DFT results

WC gives Sc incorporated on the W sublattice (ScW) in hexagonal TaWTe4 (space group P-6m2, hexagonal) (x_Sc = 25%) a density of states within about 0.4 eV of the Fermi level of 0.653 states/eV per atom.

LDA predicts that hexagonal WTaS4 (space group P-6m2, hexagonal) has a density of states within about 0.4 eV of the Fermi level of 0.333 states/eV per atom.

r²SCAN predicts that a neutral Sn interstitial in ZrSnTe4 (space group P2/m) (24-atom cell) has a density of states within about 0.4 eV of the Fermi level of 0.384 states/eV per atom.

GFN1-xTB (tight binding) gives neutral antisite Ge on the C sublattice (GeC) in rhombohedral Si2CGe (space group R3m, rhombohedral) (biaxial ε∥ = +0.5%, (0001) plane in the ordered lattice's basis, cell size 28 atoms) a density of states within about 0.4 eV of the Fermi level of 0.203 states/eV per atom.

r2SCAN+rVV10 gives monoclinic ordered PtS0.25Se1.75 (space group Pm, monoclinic) a density of states within about 0.4 eV of the Fermi level of 0.170 states/eV per atom.

r2SCAN+rVV10 gives neutral antisite Si on the Pt sublattice (SiPt) in monoclinic Ni2PdPtSi4 (space group Pm, monoclinic) (32-atom host supercell) a density of states within about 0.4 eV of the Fermi level of 0.328 states/eV per atom.

r²SCAN gives orthorhombic AlGaNP (space group Pmm2, orthorhombic) a density of states within about 0.4 eV of the Fermi level of 0.030 states/eV per atom.

r²SCAN gives Ga substituting for Zn in Zn2Al5 (space group C2/m) (under +1.5% of biaxial strain in the (001) plane ({311} on the underlying cubic axes), 1 in 10) a density of states within about 0.4 eV of the Fermi level of 0.345 states/eV per atom.